Computed values

Task: estimate the MS2 result for orthorhombic MoWNbSi$_6$ (space group Imm2).
Answer: density of states within about 0.2 eV of the Fermi energy 0.245 states/eV per atom